First-principles data

Within r2SCAN+rVV10, BaInAs (Pnma) is found to have an EFG V_zz (Ba) of 6.50 ×10²¹ V/m², an asymmetry parameter of the electric field gradient at Ba of 0.26, an abs(C_Q) for Ba of 37.1 MHz, a frequency of the uppermost Ba NQR line of 18.7 MHz, an EFG V_zz (In) of 11.2 ×10²¹ V/m² and an asymmetry parameter of the electric field gradient at In of 0.30.
Within r2SCAN meta-GGA, ZrCo6Ge6 (Immm) is found to have an EFG V_zz (Zr) of -7.47 ×10²¹ V/m², an asymmetry parameter of the electric field gradient at Zr of 0.13, an abs(C_Q) for Zr of 31.8 MHz and a frequency of the uppermost Zr NQR line of 9.50 MHz.
Within r2SCAN meta-GGA, BaIrPdGe2 (barium iridium palladium germanide) (I-4m2) is found to have an average Ba Bader charge of 1.31 e, an average Ir Bader charge of -0.80 e, an average Pd Bader charge of -0.41 e and an average Ge Bader charge of -0.05 e.
Within r2SCAN+rVV10, TlCeP2S7 (P21/c) is found to have a valence band edge splitting ΔE_v between spin channels of 1.30 eV and an energy of the other spin channel's band edge above the conduction band minimum of 0.46 eV.
Within r2SCAN meta-GGA, Ca3Ag4Al2 (C2/m) is found to have a σ_abs/V for a small spherical nanoparticle in water at λ = 400–700 nm of 28 μm²/μm³ and a σ_abs/V for a small spherical nanoparticle in water at λ = 700–1350 nm of 5.0 μm²/μm³.
Within r2SCAN meta-GGA, Sr2Mg3Pd4 intermetallic (Cmce) is found to have a σ_abs/V for a small spherical nanoparticle in water at λ = 400–700 nm of 28 μm²/μm³ and a σ_abs/V for a small spherical nanoparticle in water at λ = 700–1350 nm of 5.3 μm²/μm³.
Within r2SCAN+rVV10, LiPuSnCl6 (lithium plutonium tin chloride) (P-31c) is found to have a mean atomic volume of 26.6 Å³/atom.
Within r2SCAN + spin-orbit coupling, MgTaOsAl intermetallic (F-43m) is found to have a spin-orbit-induced spin splitting in the valence band of 0.00 meV, a valence-band linear Rashba/Dresselhaus spin-splitting coefficient of 0.14 eV Å, an energy separation of the spin-split conduction bands of 8 meV and a spin-splitting parameter α of the conduction band of 0.29 eV Å.
Within r2SCAN meta-GGA, CaAl3 intermetallic (Pmmn) is found to have a real part of the dielectric function at 633 nm of -6.8 and an ε_2 at 633 nm of 28.
Within r2SCAN meta-GGA, Ni3RhPt4 (I4/mmm) is found to have an interband ε_2 at 3 eV of 13 and an interband ε_2 at 5 eV of 5.0.
Y3Au4Zn2 (Amm2) was studied in r2SCAN meta-GGA, where its interband ε_2 at 3 eV equals 9.0 and its interband ε_2 at 5 eV equals 7.0.
Within r2SCAN+rVV10 shifted to the HSE06 gap, RbLuS2 (R-3m) is found to have a n_⊥c (λ = 589 nm) of 2.29 and a refractive index n_c at 589 nm of 2.19.
Within r2SCAN meta-GGA, YbFeB4 (ytterbium iron boride) (Pbam) is found to have an EFG V_zz (Fe) of 2.63 ×10²¹ V/m² and an asymmetry parameter of the electric field gradient at Fe of 0.32.
Within r2SCAN meta-GGA, NbVO5 (niobium vanadium oxide) (Pnma) is found to have an electron effective mass of 0.77 m_0.
Within r2SCAN+rVV10, Ga4SnTe7 (Pmn21) is found to have a closest Ga–Te contact distance of 2.56 Å and a closest Sn–Te contact distance of 2.95 Å.
Within r2SCAN meta-GGA, EuTiSiO5 (C2/c) is found to have a magnetization of 0.85 T.